β-YAl3 (R-3m): calculated and measured properties

Lattice constant c. Calculations give 20.95 Å with r²SCAN. Measurements give 21.184 Å (BaPb3 type, single crystal, X-ray diffraction), 21.137 Å (BaPb3 type, X-ray powder diffraction) and 21.138 Å (BaPb3 type).

Lattice constant a. Calculations give 6.205 Å with r²SCAN. Measurements give 6.194 Å (BaPb3 type).